An Au substitutional in carbon (No. 227) (charge -2, spin 1/2, about Cs symmetry, nucleus: C with 4 C at 1.52 to 1.55 Å, 2.32 Å from the atom with the most spin) was studied in r2SCAN on HSE06 geometries (remark: in a test radical the isotropic part was over 25% off the all-electron value), where its ¹³C isotropic hyperfine parameter a_iso equals 31.9 MHz and its dipolar part of the ¹³C hyperfine interaction, (A∥ − A_iso)/2 equals 2.82 MHz.